Calculated properties

Q: What does HSE06 give for monoclinic Br1 H1 K2 S1 (space group P21/m)?
A: The heat of formation is -1.28 eV/atom.

Task: estimate the PBEsol result for a (1 1 0) slab of orthorhombic B2 Ti1 W1 (space group Amm2) (6.6 Å film).
Answer: surface energy γ 3.54 J m⁻²

Q: What does PET-OMat-S (machine-learned potential) give for monoclinic Fe1 S1 Se1 (space group P21/c)?
A: The heat of formation is -0.43 eV/atom.

Q: What does r2SCAN give for a (1 1 0) slab of tetragonal Ag1 Al3 Y4 (space group P4/mmm) (7.5 Å film)?
A: The vacuum work function is 3.59 eV.

Q: What does HSE06 give for a (0 1 0) slab of monoclinic Al2 N1 P1 (space group Cm) (5.2 Å film)?
A: The E_vac − E_CBM is 4.05 eV.

Q: What does CAM-B3LYP give for neutral antisite Si on the Hf sublattice in orthorhombic C2 Hf1 Si1 (space group Pmc21) (32-atom cell)?
A: The calculated largest spacing between adjacent energy levels near the Fermi level is 3.826 eV and the calculated energy gap between occupied and unoccupied states is 3.826 eV.

Q: What does LDA give for the (100) surface of Cd2HgTe3 (space group Pmn21) (9.2 Å film)?
A: The E_vac − E_CBM is 4.37 eV.

Q: What does r2SCAN give for N-site O in tetragonal Ba2 N1 Ru1 Zn1 (space group P4/mmm) (1 in 6)?
A: The lattice parameter along the a axis is 5.725 Å, the c lattice constant is 3.826 Å, the avg. dopant–NN distance (2 neighbors) is 2.018 Å and the lattice volume change on a per-atom basis is -0.335 %.